Simulation summary

According to r²SCAN, LaAgAl2 (Cmcm) has a 450 nm reflectance of 50 %, a 550 nm reflectance of 51 %, a 633 nm reflectance of 52 % and a 650 nm reflectance of 52 %.